With PBEsol (partly with r2SCAN force constants) + T-matrix and Boltzmann transport, we obtain for P on Si's site in 3C-SiC (space group F-43m) (charge +1, no free-carrier scattering, 1e20 defects/cm³) (remark: the same calculation in r2SCAN missed its lab check on dopants that give free carriers) a κL (300 K, defect mass perturbation only) of 477 W/(m·K). Calculations on Cd at the Al position in w-AlN (charge state -1, free-carrier scattering neglected, defect concentration 1 × 10²⁰ cm⁻³, directionally averaged) with PBEsol (partly with r2SCAN force constants) + T-matrix and Boltzmann transport (remark: the same calculation in r2SCAN missed its lab check on dopants that give free carriers; from a small supercell, whose images affect the defect strongly) yield a κL (300 K, defect mass perturbation only) of 133 W/(m·K). Calculations on Pb at the Ga position in wurtzite GaN (q = +1, w/o free-carrier scattering, directional avg.) with PBEsol (partly with r2SCAN force constants) + T-matrix and Boltzmann transport (remark: the same calculation in r2SCAN missed its lab check on dopants that give free carriers; the defect's scattering is probably a little low; from a small supercell, whose images affect the defect strongly) yield a phononic thermal conductivity at 300 K with 1 × 10¹⁷ defects per cubic centimeter of 223 W/(m·K), a lattice thermal conductivity at 300 K for a defect concentration of 1 × 10¹⁸ cm⁻³ of 216 W/(m·K), a lattice thermal conductivity at 300 K for a defect concentration of 1 × 10¹⁹ cm⁻³ of 179 W/(m·K), a κL at 300 K with 1 × 10²⁰ defects/cm³ of 94.5 W/(m·K) and a lattice thermal conductivity at 300 K for a defect concentration of 1 × 10²¹ cm⁻³ of 29.8 W/(m·K). With PBEsol (partly with r2SCAN force constants) + T-matrix and Boltzmann transport, we obtain for interstitial N in B1 MgO (q = -1, no scattering by free electrons or holes) (remark: the same calculation in r2SCAN missed its lab check on dopants that give free carriers; the defect's scattering is probably a little low; rough, as an atom is too loosely held to be harmonic) a phononic thermal conductivity at 300 K with 1 × 10¹⁷ defects per cubic centimeter of 54.2 W/(m·K), a lattice thermal conductivity at 300 K for a defect concentration of 1 × 10¹⁸ cm⁻³ of 53.6 W/(m·K), a lattice thermal conductivity at 300 K for a defect concentration of 1 × 10¹⁹ cm⁻³ of 49.4 W/(m·K), a κL at 300 K with 1 × 10²⁰ defects/cm³ of 32.5 W/(m·K) and a lattice thermal conductivity at 300 K for a defect concentration of 1 × 10²¹ cm⁻³ of 9.76 W/(m·K). With PBEsol (partly with r2SCAN force constants) + T-matrix and Boltzmann transport, we obtain for Nb at the Ga position in beta-Ga2O3 (space group C2/m, monoclinic) (octahedrally coordinated Ga site, q = +2, without phonon-carrier scattering, orientation-averaged) (remark: the same calculation in r2SCAN missed its lab check on dopants that give free carriers; the defect's scattering is probably a little low) a phononic thermal conductivity at 300 K with 1 × 10¹⁷ defects per cubic centimeter of 17.0 W/(m·K), a lattice thermal conductivity at 300 K for a defect concentration of 1 × 10¹⁸ cm⁻³ of 16.9 W/(m·K), a lattice thermal conductivity at 300 K for a defect concentration of 1 × 10¹⁹ cm⁻³ of 16.5 W/(m·K), a κL at 300 K with 1 × 10²⁰ defects/cm³ of 13.7 W/(m·K) and a lattice thermal conductivity at 300 K for a defect concentration of 1 × 10²¹ cm⁻³ of 7.63 W/(m·K). Calculations on P at the O position in GaInZnO4 (space group R3m, rhombohedral) (defects of charge -1 on oxygen sites surrounded by 3 Ga and 1 Zn, ordered structural model, phonon scattering by carriers ignored, mean over crystal directions) with PBEsol (partly with r2SCAN force constants) + T-matrix and Boltzmann transport (remark: the same calculation in r2SCAN missed its lab check on dopants that give free carriers; the defect's scattering is probably a little low; the real, disordered material conducts heat much less well) yield a phononic thermal conductivity at 300 K with 1 × 10¹⁷ defects per cubic centimeter of 23.2 W/(m·K), a lattice thermal conductivity at 300 K for a defect concentration of 1 × 10¹⁸ cm⁻³ of 23.0 W/(m·K), a lattice thermal conductivity at 300 K for a defect concentration of 1 × 10¹⁹ cm⁻³ of 21.4 W/(m·K), a κL at 300 K with 1 × 10²⁰ defects/cm³ of 15.9 W/(m·K) and a lattice thermal conductivity at 300 K for a defect concentration of 1 × 10²¹ cm⁻³ of 8.28 W/(m·K). Calculations on Rh at the Al position in α-Al2O3 (space group R-3c, rhombohedral) (1 × 10²⁰ neutral defects per cubic centimeter) with HSE06 (partly with r2SCAN force constants) + T-matrix and Boltzmann transport (remark: the same calculation in r2SCAN missed its lab check) yield a κL (⊥ c, 300 K) of 30.0 W/(m·K) and a κL ∥ c at 300 K of 31.0 W/(m·K). With HSE06 (partly with r2SCAN force constants) + T-matrix and Boltzmann transport, we obtain for Be at the Si position in zinc-blende GeSi (ordered structure, -2 charge state, defect concentration 1×10²⁰ cm⁻³, electron-phonon scattering neglected) (remark: the same calculation in r2SCAN missed its lab check on dopants that give free carriers; the change in the bonds probably reaches beyond the atoms calculated; the real, disordered material conducts heat much less well) a κL (300 K, defect mass perturbation only) of 123 W/(m·K) and a lattice thermal conductivity at 300 K with defect scattering from force-constant changes only of 101 W/(m·K). Calculations on Mo at the B position in zinc-blende BAs (q = -1, no scattering by free electrons or holes) with PBEsol (partly with r2SCAN force constants) + T-matrix and Boltzmann transport (remark: the same calculation in r2SCAN missed its lab check on dopants that give free carriers; from a small supercell, whose images affect the defect strongly) yield a phononic thermal conductivity at 300 K with 1 × 10¹⁷ defects per cubic centimeter of 1230 W/(m·K), a lattice thermal conductivity at 300 K for a defect concentration of 1 × 10¹⁸ cm⁻³ of 1030 W/(m·K), a lattice thermal conductivity at 300 K for a defect concentration of 1 × 10¹⁹ cm⁻³ of 469 W/(m·K), a κL at 300 K with 1 × 10²⁰ defects/cm³ of 127 W/(m·K) and a lattice thermal conductivity at 300 K for a defect concentration of 1 × 10²¹ cm⁻³ of 40.1 W/(m·K). Calculations on Mo at the Ga position in 3C-GaP (-1 charge state, 1 × 10²⁰ defects per cm³, excluding phonon scattering by free carriers) with PBEsol (partly with r2SCAN force constants) + T-matrix and Boltzmann transport (remark: the same calculation in r2SCAN missed its lab check on dopants that give free carriers; the defect's scattering is probably a little low; from a small supercell, whose images affect the defect strongly) yield a phonon thermal conductivity kph at 300 K for a Casimir length of 20 nm of 7.12 W/(m·K), a phonon thermal conductivity kph at 300 K for a Casimir length of 100 nm of 16.9 W/(m·K) and a phonon thermal conductivity kph at 300 K for a Casimir length of 1000 nm of 38.6 W/(m·K). Calculations on Mg at the Al position in zinc-blende AlAs (-1 charge state, 1 × 10²⁰ defects per cm³, excluding phonon scattering by free carriers) with PBEsol (partly with r2SCAN force constants) + T-matrix and Boltzmann transport (remark: the same calculation in r2SCAN missed its lab check on dopants that give free carriers) yield a κL (300 K, defect mass perturbation only) of 70.3 W/(m·K). Calculations on Se on C's site in C (space group Fd-3m) (neutral, 1e20 defects/cm³) with r2SCAN + T-matrix and Boltzmann transport (remark: this method missed its lab check) yield a κL (300 K, defect mass perturbation only) of 587 W/(m·K) and a lattice thermal conductivity at 300 K with defect scattering from force-constant changes only of 451 W/(m·K). Calculations on La on Zn's site in wurtzite ZnO (space group P63mc) (charge +1, no free-carrier scattering, 1e20 defects/cm³) with HSE06 (partly with r2SCAN force constants) + T-matrix and Boltzmann transport (remark: the same calculation in r2SCAN missed its lab check on dopants that give free carriers; the defect's scattering is probably a little low) yield a κL (⊥ c, 300 K) of 28.3 W/(m·K) and a κL ∥ c at 300 K of 29.2 W/(m·K). Calculations on interstitial Cu in zinc-blende GaAs (space group F-43m) (charge +1, no free-carrier scattering, 1e20 defects/cm³) with r2SCAN + T-matrix and Boltzmann transport (remark: this method missed its lab check on dopants that give free carriers; the defect's scattering is probably a little low; rough, as an atom is too loosely held to be harmonic) yield a lattice thermal conductivity at 300 K with defect scattering from force-constant changes only (defect mass neglected) of 30.1 W/(m·K). Calculations on H at the O position in wurtzite BeO (space group P63mc, hexagonal) (q = -1, H relaxed off-site to a vacancy–interstitial-like geometry, no electron–phonon scattering, defect density 1e20 cm⁻³, isotropic average) with r2SCAN + T-matrix and Boltzmann transport (remark: this method missed its lab check on dopants that give free carriers; the defect's scattering is probably a little low) yield a phonon thermal conductivity kph at 300 K for a Casimir length of 20 nm of 40.0 W/(m·K), a phonon thermal conductivity kph at 300 K for a Casimir length of 100 nm of 78.5 W/(m·K) and a phonon thermal conductivity kph at 300 K for a Casimir length of 1000 nm of 120 W/(m·K). Calculations on Mn on Si's site in diamond cubic Si (space group Fd-3m) (neutral, 3 unpaired electrons, 1e20 defects/cm³) with HSE06 (partly with r2SCAN force constants) + T-matrix and Boltzmann transport (remark: the same calculation in r2SCAN missed its lab check; leaves out scattering by the defect's spin or reorientation; rough, as its electronic state depends on the k-points) yield a phonon thermal conductivity kph at 300 K for a Casimir length of 20 nm of 12.1 W/(m·K), a phonon thermal conductivity kph at 300 K for a Casimir length of 100 nm of 20.7 W/(m·K) and a phonon thermal conductivity kph at 300 K for a Casimir length of 1000 nm of 27.3 W/(m·K). With HSE06 (partly with r2SCAN force constants) + T-matrix and Boltzmann transport, we obtain for Ta at the B position in zinc-blende BP (neutral defect with 2 unpaired electrons, concentration 1 × 10²⁰ cm⁻³) (remark: the same calculation in r2SCAN missed its lab check; leaves out scattering by the defect's spin or reorientation; from a small supercell, whose images affect the defect strongly) a phonon thermal conductivity kph at 300 K for a Casimir length of 20 nm of 24.8 W/(m·K), a phonon thermal conductivity kph at 300 K for a Casimir length of 100 nm of 50.4 W/(m·K) and a phonon thermal conductivity kph at 300 K for a Casimir length of 1000 nm of 74.9 W/(m·K). Calculations on Sb at the In position in bixbyite In2O3 (space group Ia-3, cubic) (S6 site of the In sublattice, net charge +2, ignoring scattering by free electrons and holes) with PBEsol (partly with r2SCAN force constants) + T-matrix and Boltzmann transport (remark: the same calculation in r2SCAN missed its lab check on dopants that give free carriers; the defect's scattering is probably a little low) yield a phononic thermal conductivity at 300 K with 1 × 10¹⁷ defects per cubic centimeter of 12.8 W/(m·K), a lattice thermal conductivity at 300 K for a defect concentration of 1 × 10¹⁸ cm⁻³ of 12.8 W/(m·K), a lattice thermal conductivity at 300 K for a defect concentration of 1 × 10¹⁹ cm⁻³ of 12.7 W/(m·K), a κL at 300 K with 1 × 10²⁰ defects/cm³ of 12.2 W/(m·K) and a lattice thermal conductivity at 300 K for a defect concentration of 1 × 10²¹ cm⁻³ of 9.77 W/(m·K).